Computed values

When CdZnSbAs in No. 19 (start: r²SCAN, carriers: holes) is calculated with G0W0 from r²SCAN, the hole mass m_h at the G_0W_0 level (min. over directions) is 0.16 mₑ, the G0W0 hole effective mass along the heaviest direction is 0.45 mₑ, the assured hole density-of-states effective mass (G0W0) is 0.25 mₑ, the G₀W₀ valence-band complexity factor is 1.0 and the assured N_v*K* for holes from single-shot GW is 1.0. When BiMg2AlTe2 in P3m1 (start: r²SCAN, carriers: holes) is calculated with G0W0 from r²SCAN, the hole mass m_h at the G_0W_0 level (min. over directions) is 0.10 mₑ, the assured hole density-of-states effective mass (G0W0) is 0.45 mₑ, the G₀W₀ valence-band complexity factor is 4.8 and the assured N_v*K* for holes from single-shot GW is 4.8. When Ca2Ta2O7 in No. 74 (start: r²SCAN, carriers: holes) is calculated with G0W0 from r²SCAN, the hole mass m_h at the G_0W_0 level (min. over directions) is 1.77 mₑ, the G0W0 hole effective mass along the heaviest direction is 5.61 mₑ, the assured hole density-of-states effective mass (G0W0) is 4.75 mₑ, the G₀W₀ valence-band complexity factor is 2.5 and the assured N_v*K* for holes from single-shot GW is 2.5. We ran G0W0 from r²SCAN on ZnAlBiTe in R3m (start: r²SCAN, carriers: holes) and found that its hole mass m_h at the G_0W_0 level (min. over directions) is 0.09 mₑ, its G0W0 hole effective mass along the heaviest direction is 1.53 mₑ, its assured hole density-of-states effective mass (G0W0) is 0.20 mₑ, its G₀W₀ valence-band complexity factor is 1.9 and its assured N_v*K* for holes from single-shot GW is 1.9.